Computed values

When an O atom (bonded to 2 In and 1 Ga; 3.69 Å from the defect) at an O vacancy holding two H (charge +2; as one H on metal and a hydroxyl; the missing O was bonded to 2 In and 1 Ga; nearest metals Ga at 1.8 Å, In at 2.4 Å, Zn at 2.9 Å, In at 3.0 Å and In at 3.7 Å) in amorphous InGaZnO4 (cooled at 270 K/ps) is calculated with r2SCAN meta-GGA (remark: not checked against measurements; a learned potential made the glass; without the cell's charged background, about 0.2 eV higher per unit of positive charge; with the core hole its sign may differ), the O 1s binding energy shift in the initial-state approximation, relative to the O mean in the pristine film is 0.14 eV and the initial-state contribution to the O 1s binding energy shift, referenced to the same atom with no defect present is 0.07 eV.